First-principles data

| crystal | case | theory | remark | negative of the energy of occupied level 12 relative to vacuum, counted from the highest, degenerate levels grouped [eV] | negative of the energy of occupied level 13 relative to vacuum, counted from the highest, degenerate levels grouped [eV] | negative of the energy of occupied level 14 relative to vacuum, counted from the highest, degenerate levels grouped [eV] | negative of the energy of occupied level 15 relative to vacuum, counted from the highest, degenerate levels grouped [eV] | negative of the energy of occupied level 16 relative to vacuum, counted from the highest, degenerate levels grouped [eV] |
|---|---|---|---|---|---|---|---|---|
| gaseous BMe2(O2CH) | name: (formato)dimethylborane | G0W0@ωB97X-D3(BJ)//ωB97X-D3(BJ) | not checked against measurements | 21.5 | 22.1 | 23.1 | 31.5 | 35.3 |